Calculated properties

| crystal | space group | case | theory | remark | average electron effective mass [m_e] |
|---|---|---|---|---|---|
| gallium aluminum indium nitride (Ga3AlIn2N6) | P31m | uniaxial [1-100] strain of +3%, laterally clamped | PBEsol | - | 0.12 |
| lithium copper indium telluride (LiCuIn2Te4) | I-4 | - | PBE | - | 0.09 |
| potassium lanthanum titanium oxide (KLaTi2O6) | Pmm2 | using the KLaHf2O6 cell parameters | mBJ | doubtful | 2.25 |
| indium trifluoride (InF3) | R-3c | - | AM05 | - | 0.49 |
| Cs2Zn3N2S | P6/mmm | - | AM05 | - | 0.23 |
| GaB2N3 | Imm2 | - | rSCAN | - | 0.42 |
| Ga4Al2P5Sb | Cm | under biaxial strain of +0.8% in the (010) plane | PBEsol | doubtful | 0.35 |
| TiGeO4 | P2_1/c | using the SnGeO4 cell parameters | PBEsol | - | 1.26 |
| strontium lead titanium oxide (SrPbTi2O6) | I-42m | - | r²SCAN | doubtful | 0.67 |
| magnesium monosulfide (MgS) | P6_3mc | - | WC | - | 0.25 |
| Mo4SSe7 | P3m1 | under biaxial strain of -1% in the (0001) plane | GFN1-xTB (tight binding) | doubtful: it relaxed to a cell whose proportions differ from the given one's by over 8% | 0.92 |
| MgCu2O4 | I41/a | at 6 GPa | WC | - | 1.87 |
| B1 aluminium nitride | - | under 3 GPa | r²SCAN | - | 0.40 |
| cubic trilithium bismuthide | Fm-3m | - | PBEsol | - | 0.35 |
| tetragonal potassium chlorostannate | - | ε_[001] = -3%, uniaxial | PBE | - | 0.66 |
| LuTaO4 | Cmmm | - | PBEsol | doubtful | 0.87 |